Calculated properties

Compound & Space group & System & Theory & Remark & Result \\
\hline
amorphous HfO$_2$ surface with 6.7 nm⁻² OH, modified by OH→Cl replacement at 1.7 nm⁻² & - & recoil ejection of Cl from the surface, 1.19 nm² slab at 0 K, Cl launched along the outward normal from 2.32 Å below the top atom, 2 bonds to substrate Hf & r²SCAN molecular dynamics & not checked against measurements; it probably comes clear as an ion, and the cost of making it neutral is counted; a learned potential made the glass; from the kinematics of one elastic head-on hit from behind, so not a sputtering threshold & binary-collision lower limit on the He ion energy needed for the threshold recoil 18.5 eV; binary-collision lower limit on the Ne ion energy needed for the threshold recoil 7.30 eV; binary-collision lower limit on the Ar ion energy needed for the threshold recoil 6.78 eV; binary-collision lower limit on the Kr ion energy needed for the threshold recoil 8.08 eV; binary-collision lower limit on the Xe ion energy needed for the threshold recoil 10.1 eV; lowest primary electron energy able to impart the threshold recoil 99.4 keV \\
all-amorphous Al$_2$O$_3$-on-InGaZn$_4$O$_7$ stack & - & O vacancy (charge +2; 1.0 Å into the amorphous InGaZn4O7 from the interface; nearest its centre are Zn at 2.1 Å, O at 2.6 Å and O at 2.8 Å) in a stack & PBEsol on HSE06 geometries & atoms' shifts narrowly missed their lab check; one small model of the interface; includes a wider rearrangement of the stack & change in initial-state Zn 2p binding energy caused by the defect at one atom 2.1 Å from its centre 0.90 eV; change in initial-state O 1s binding energy caused by the defect at one atom 2.6 Å from its centre 0.99 eV; change in initial-state O 1s binding energy caused by the defect at one atom 2.8 Å from its centre 0.59 eV; defect-induced O 1s XPS binding energy shift in the initial-state approximation for the one atom of the lower-valued of 2 types located 2.9 Å from the center of the defect -0.04 eV; defect-induced O 1s XPS binding energy shift in the initial-state approximation for the one atom of the higher-valued of 2 types located 2.9 Å from the center of the defect 0.13 eV; change in initial-state Ga 2p binding energy caused by the defect at one atom 3.0 Å from its centre 0.04 eV \\
amorphous phase of In-Ga-Zn-O with 5:1:3 cation stoichiometry & - & Zn atom (bonded to 5 O; 3.77 Å from the defect) at an O vacancy with one H 3.7 Å away (charge +1; as H on metal; the missing O was bonded to 3 In and 1 Zn; the metals nearest to the vacant site are Zn at 1.6 Å, In at 2.1 Å, In at 2.6 Å, Zn at 3.0 Å and In at 3.0 Å) & r2SCAN meta-GGA & such values missed their lab check; a learned potential made the glass & QCC C_Q for Zn-67 16.8 MHz; η$_Q$ 0.77 \\
hexagonal lanthanum oxide & No. 164 & lanthanum-site vacancy next to hafnium substituting for lanthanum, charge -1, spin 1/2, about C1 symmetry, nucleus: La with 7 O at 2.35 to 2.77 Å, 2.5 Å from the atom with the most spin & r²SCAN on HSE06 geometries & this charge is never the stable one; not fully relaxed; the isotropic part lacks core polarization & A$_{iso}$(¹³⁹La) 45.7 MHz; anisotropic HF constant b of ¹³⁹La (defined by A∥ = a + 2b) 18.0 MHz \\
gaseous ScH(NMe2)2 & - & name: bis(dimethylamido)hydridoscandium & CCSD(T)//ωB97X-D3(BJ) & not checked against measurements & vertical ionisation energy (VIE) 8.08 eV; adiabatic ionization potential 7.57 eV; adiabatic EA 0.36 eV; negative-ion vertical detachment energy 0.59 eV \\
a bilayer of WSSe (Se-W-S from the bottom) on WSSe (S-W-Se from the bottom) in AbA BcB stacking & - & at -4% biaxial strain, sites lettered from the bottom, anions in capitals & rev-vdW-DF2 & not checked against measurements & theoretical bandgap energy 1.3 eV \\
TaN (tantalum nitride) & No. 189 & nickel diffusion by exchange with a vacancy, substituting for Ta, as a complex with a vacant Ta site & optB86b-vdW on r²SCAN geometries & not checked against measurements; may not be converged with the cell's size & solute–vacancy binding energy (positive = attractive) -0.04 eV \\
H/β-Si$_3$N$_4$(0001) (reconstructed, no other adsorbates, H coverage 9.3 nm⁻²) & - & 1.50 nm² surface cell & r²SCAN+rVV10 & a rebuilt layer, which a real surface needn't reach; from a provisional projection & ⟨ICOHP⟩ of intact N–Si back bonds, before modification, surface N sites taking up 1 added H -8.03 eV; final-state average ICOHP of the unbroken back bonds to Si of surface N atoms having 1 added H neighbours -8.35 eV \\
a single V adatom on Au(100) & - & - & r²SCAN+rVV10 & - & adatom–Au bond length (shortest) at the lowest-barrier diffusion transition state 2.52 Å; elevation above the unadsorbed surface's outermost atom at the activated state of the easiest hop 1.84 Å; Bader charge at the saddle point of the lowest-barrier hop 0.97 e; unsigned Hirshfeld spin moment of the adatom in the transition state for the easiest hop 3.22 μ_B \\
Ge (germanium) & No. 227 & ordered alloy with C substituting for 1 of 16 Ge atoms, cell formula Ge$_{15}$C, SG F$\bar{4}$3m, charge 0, shear plane (111), shear direction [11$\bar{2}$], other σ$_{ij}$ = 0 & r2SCAN meta-GGA & - & elastic strain energy per atom at a shear strain of 1.4% 0.6 meV/atom; elastic strain energy per atom at a shear strain of 3.5% 3.7 meV/atom; elastic strain energy per atom at a shear strain of 7% 14.2 meV/atom; elastic strain energy per atom at a shear strain of 10.5% 30.8 meV/atom; elastic strain energy per atom at a shear strain of 14% 52.4 meV/atom; elastic strain energy per atom at a shear strain of 17.5% 77.7 meV/atom \\
the reactant complex of the gas-phase ligand exchange NbBr5 + Al(N(CH3)2)3 → Nb(N(CH3)2)Br4 + Al(N(CH3)2)2Br & - & singlet & PW6B95-D3(BJ)//ωB97X-D3(BJ) & not checked against measurements & H(298 K) − ΣH(free reactants, 298 K) -50.3 kJ mol⁻¹ \\
amorphous indium zinc oxide with an atomic In:Zn ratio of 1:1 & - & O atom (bonded to 3 In and 1 Zn; 3.05 Å from the defect) at an O vacancy (charge 0; the missing O was bonded to 2 In and 2 Zn; nearest metals Zn at 1.7 Å, In at 1.8 Å, In at 2.1 Å, Zn at 2.3 Å and Zn at 3.0 Å) & LAK on r²SCAN geometries & such values missed their lab check; a learned potential made the glass & C_Q (e²qQ/h) of ¹⁷O -3.13 MHz \\
NH2 adsorbed on bare anatase TiO2(001) & - & coverage 0.78 per nm², intact & HSE06-D3//r²SCAN+rVV10 & not checked against measurements; the real surface's reconstruction is left out; the surface is metastable, as it has a lower form; a bond of the surface opens & ΔE$_{ads}$ (negative means binding) -1.69 eV \\
clean GaP(110) surface & - & reaction P2(g) → P2* (adsorption of a growth species), 1.25 nm² supercell & r²SCAN+rVV10 & not checked against measurements & adsorption energy, negative values indicate binding -1.25 eV \\
zinc blende ZnSe & No. 216 & native selenium interstitial, defect charge of 0 & r2SCAN meta-GGA & such values missed their lab check, which had only other elements & initial-state contribution to the Se 3d XPS binding-energy shift from the pristine crystal, averaged over 2 atoms 1.2 Å from the defect centre -0.17 eV; initial-state contribution to the Zn 2p XPS binding-energy shift from the pristine crystal, averaged over 2 atoms 2.6 Å from the defect centre -0.09 eV; initial-state contribution to the Zn 2p XPS binding-energy shift from the pristine crystal, averaged over 2 atoms 3.0 Å from the defect centre 0.01 eV; initial-state contribution to the Se 3d XPS binding-energy shift from the pristine crystal, averaged over 2 atoms 3.8 Å from the defect centre 0.00 eV; initial-state contribution to the Se 3d XPS binding-energy shift from the pristine crystal, averaged over 2 atoms 4.1 Å from the defect centre -0.14 eV; mean Se 3d BE shift vs. defect-free bulk in the initial-state approximation (2 atoms 4.2 Å from the defect centre, lower-valued of 2 groups at this distance) -0.08 eV \\
amorphous indium zinc oxide with an atomic In:Zn ratio of 1:3 & - & Zn atom (bonded to 4 O; 2.75 Å from the defect) (the higher in coupling of 2 such) at interstitial H (charge -1; as a hydroxyl; nearest metals Zn at 2.4 Å, Zn at 2.4 Å, Zn at 2.7 Å, Zn at 2.8 Å and Zn at 2.9 Å) & HSE06 on r²SCAN geometries & such values missed their lab check; a learned potential made the glass; it may ionize in a larger cell; metals trap two of the electrons, and in HSE06 such forms are almost never as stable as charge +1; includes a lasting rearrangement of the glass & QCC C_Q for Zn-67 30.5 MHz \\
product complex of the gas-phase ligand exchange GeH4 + Al(N(CH3)2)3 → GeH3N(CH3)2 + AlH(N(CH3)2)2 & - & S = 0 & ωB97X-D3(BJ) & - & length of the Ge–H bond that is cleaved in the reaction 3.54 Å; Mayer bond order of the Ge–H bond broken in the reaction 0.00; length of the Al–N bond that is cleaved in the reaction 2.03 Å; Mayer bond order of the Al–N bond broken in the reaction 0.52; Ge–N separation for the bond created by the reaction 1.92 Å; Ge-N Mayer bond order (bond formed by the reaction) 0.79 \\
AlN, layered hexagonal, buckling suppressed by constraint, cation-site dopants Be (12.5%) and Ti (12.5%) & - & 0 GPa, Al$_{36}$Be$_6$Ti$_6$N$_{48}$ quasirandom supercell, single configuration & HSE06 on r²SCAN+rVV10 geometries & not checked against measurements & valence band offset relative to the wurtzite phase (anion-aligned) 1.05 eV; LUMO level relative to the wurtzite phase's LUMO, aligned at the anions 0.23 eV \\
Zn/Ti(0001) (single adatom, B step, triangular microfacet) & - & - & transition-state theory on PBEsol & the same calculation in r2SCAN+rVV10 missed its lab check on barriers; the prefactor is assumed, and may be tenfold off & k$_{ex}$,down per path (T = 25 °C) 2.3e+07 s⁻¹; k$_{ex}$,down per path (T = 100 °C) 2.4e+08 s⁻¹; k$_{ex}$,down per path (T = 250 °C) 3.4e+09 s⁻¹; k$_{ex}$,down per path (T = 400 °C) 1.5e+10 s⁻¹ \\
amorphous In-Ga-Zn oxide (In:Ga:Zn = 2:1:1) & - & O atom (bonded to 4 In; 2.72 Å from the defect) at an O vacancy holding one H (charge +1; as H on metal; the missing O was bonded to 3 In; nearest metals In at 1.9 Å, In at 2.1 Å, In at 2.3 Å, In at 3.1 Å and Ga at 3.3 Å) & r2SCAN meta-GGA & such values missed their lab check; a learned potential made the glass; the sign means little, as η is near 1 & C_Q (e²qQ/h) of ¹⁷O -3.36 MHz; η$_Q$ 0.97 \\
InGaZnO$_4$ (IGZO) & No. 10 & tungsten substituting for gallium, Ga and Zn ordered in rows, charge +2, spin 1/2, about Cs symmetry, nucleus: W with 5 O at 1.84 to 2.11 Å, part of the defect and with the most spin & HSE06 hybrid DFT & sensitive to the k-mesh & atomic spin population (Voronoi partitioning) 0.721 electrons; integrated s spin density inside the atomic PAW sphere 0.050 electrons; net p-electron spin within the atom's projector augmented-wave sphere 0.002 electrons; d-orbital spin population in the atom's PAW sphere 0.700 electrons; f-projected spin magnetization within the atom's PAW sphere 0.001 electrons \\
amorphous indium gallium oxide with an atomic In:Ga ratio of 1:2 & - & Ga atom (bonded to 6 O at 1.89 to 2.25 Å), defect-free, melt-quenched sample 3 & r2SCAN meta-GGA & such values missed their lab check; a learned potential made the glass & ⁷¹Ga C_Q 18.2 MHz; η$_Q$ 0.22 \\
tetragonal SrTiO$_3$(001), SrO-ended, hydroxylated and restructured, bearing OH bridged between two Sr as well as lattice OH, with 3.3 HF nm⁻² adsorbed & - & 1.21 nm² surface cell & r²SCAN+rVV10 & - & pre-modification mean Bader charge of surface Sr that becomes bonded to 2 added F 1.63 e; mean Bader charge of surface Sr bonded to 2 added F, after modification 1.64 e; d$_{bb}$(Sr–O), mean over intact back bonds, before modification, surface Sr bonded to 2 added F 2.601 Å; mean Sr–O back-bond length after modification, intact back bonds of surface Sr bonded to 2 added F 2.697 Å \\
clean (111) surface of copper & - & one impact of a neutral 5 eV O atom, normally incident, aimed 0.71 Å from one top-layer Cu atom and 1.90 Å from another, substrate temperature 0 K, depths relative to the highest substrate atom, negative above it & r²SCAN molecular dynamics & the total energy wasn't well conserved; one trajectory, not a mean & increase in potential energy at t = 40.4 fs -3.27 eV; increase in potential energy at t = 47.9 fs -2.77 eV; increase in potential energy at t = 89.8 fs -1.31 eV; increase in potential energy at t = 133.6 fs -0.61 eV; increase in potential energy at t = 184.5 fs -2.52 eV; increase in potential energy at t = 271 fs 0.78 eV \\
ZB gallium arsenide & - & gold substituting for gallium, charge +1, spin 3/2, about C3v symmetry, nucleus: As with 4 Ga at 2.45 to 2.46 Å, 6.17 Å from the atom with the most spin, mean of 3 alike & PBEsol on HSE06 geometries & the ground state is unsure; not a gapped ground state in this method; the isotropic part lacks core polarization; in a test radical the isotropic part was over 25% off the all-electron value & ⁷⁵As isotropic hfcc 9.62 MHz; ⁷⁵As anisotropic HFCC (A∥ − A$_{iso}$)/2 4.17 MHz \\
amorphous phase of In-Ga-Zn-O with 1:4:1 cation stoichiometry & - & O atom (bonded to 3 Ga; 3.69 Å from the defect) at interstitial H (charge +1; as a hydroxyl; nearest metals Ga at 2.3 Å, In at 2.8 Å, Ga at 3.0 Å, Zn at 3.1 Å and Ga at 3.2 Å) & r2SCAN meta-GGA & such values missed their lab check; a learned potential made the glass; includes a lasting rearrangement of the glass & C_Q (e²qQ/h) of ¹⁷O 6.44 MHz; η$_Q$ 0.32 \\
amorphous phase of In-Ga-Zn-O with 1:3:2 cation stoichiometry & - & Zn atom (bonded to 4 O; 3.36 Å from the defect) at interstitial H (charge -1; as H on metal; nearest metals Zn at 1.8 Å, In at 2.0 Å, Zn at 2.6 Å, Ga at 2.8 Å and Ga at 2.9 Å) & r2SCAN meta-GGA & not checked against measurements; a learned potential made the glass; usually not the lowest form at this charge; without the cell's charged background, about 0.2 eV higher per unit of positive charge; with the core hole its sign may differ & Zn 1s BE shift (initial state only) vs. mean Zn BE of the defect-free film 0.26 eV; defect-induced initial-state shift in the Zn 1s binding energy of the same atom -0.05 eV \\
amorphous indium gallium oxide with an atomic In:Ga ratio of 3:1 & - & O atom (bonded to 1 In and 2 Ga; 3.18 Å from the defect) at an O vacancy (charge +2; the missing O was bonded to 2 In and 1 Ga; nearest metals Ga at 2.1 Å, In at 2.5 Å, In at 2.7 Å, In at 3.1 Å and In at 3.2 Å) & r2SCAN meta-GGA & such values missed their lab check; a learned potential made the glass & C_Q (e²qQ/h) of ¹⁷O 5.46 MHz; η$_Q$ 0.17 \\
Al$_3$Ru$_2$ & No. 139 & zirconium diffusion by exchange with a vacancy, Al-substitutional, in a pair with V_Al, rich limits at Δμ$_i$ = 0 or zero vacancy formation energy, whichever is reached first, without other compounds & RPBE on r²SCAN geometries & the same calculation in r2SCAN missed its lab check; a lower, disordered structure isn't counted; an upper bound; diffusion in real samples may be far faster & activation energy for diffusion including vacancy formation in the ruthenium-rich limit 3.02 eV; activation energy for diffusion including vacancy formation in the aluminum-rich limit 4.14 eV \\
Pca2₁ Hf$_{0.5}$Zr$_{0.5}$O$_2$ with Sr on 3.12% and W on 3.12% of the cation sites & - & fully relaxed (zero stress), one Hf$_{15}$Zr$_{15}$SrWO$_{64}$ SQS realization, single ferroelectric domain, Voigt axes 1 ∥ long lattice vector and 3 ∥ P counted from fluorite & r²SCAN+rVV10 & - & piezoelectric tensor component e33 at fixed internal coordinates 0.63 C m⁻²; e33^int -2.32 C m⁻²; clamped-ion C33 434 GPa \\
bare AlN(10-10) & - & ordered monolayer of the phosphonic acid C11H26NO3P (R-PO(OH)2 → RPO3H* + H*, R = 11-aminoundecyl, H* on a surface anion) & optB88-vdW on rev-vdW-DF2 geometries & not checked against measurements; a small difference, which magnifies errors; at one density or more, protons moved, so the layer isn't quite the equation's product; at one density or more, the molecules pull a cation off the surface, and may etch it & differential reaction energy per molecule from 3.24 to 4.32 molecules/nm² (negative = favorable) -4.7 eV \\
dissociation of adsorbed CH$_2$CH into adsorbed C$_2$H$_2$ and H on the Si/Ti-terminated Ti$_5$Si$_3$(0001) surface & - & - & harmonic transition-state theory on rev-vdW-DF2 & this method missed its lab check on barriers; the program warned about an electronic state; no saddle, as the path falls straight to the products & log10 of the reverse rate coefficient in s⁻¹ per surface site at 300 °C, for unit coverages of the reacting species -3.6 \\